{"formula": "NH2 on non-crystalline SiO2 with 2.1 O–SiMe3 and 2.1 OH per nm²", "case": "coverage 0.69 per nm², intact", "xc": "rev-vdW-DF2//r2SCAN+rVV10", "remark": "not checked against measurements; distant slab atoms move, so it may depend on the cell's size; one small patch, and a learned potential made the glass; the surface is metastable, as it has a lower form; at best metastable, as a reacted form is lower in r2SCAN+rVV10", "binding energy to the surface (negative if bound) [eV]": -0.58}
{"formula": "Ni(MeCp)2 adsorbed on hydroxylated α-Al2O3(0001), with 15.3 bridging OH per nm²", "case": "coverage 0.73 per nm², intact", "xc": "rev-vdW-DF2//r2SCAN+rVV10", "remark": "not checked against measurements", "binding energy to the surface (negative if bound) [eV]": -0.70}
{"formula": "C2H2 on a Si(100)-(2×1) slab whose dimer atoms each carry one Cl", "case": "coverage 0.85 per nm², intact", "xc": "rev-vdW-DF2//r2SCAN+rVV10", "remark": "not checked against measurements; at best metastable, as a reacted form is lower in r2SCAN+rVV10", "binding energy to the surface (negative if bound) [eV]": -0.13}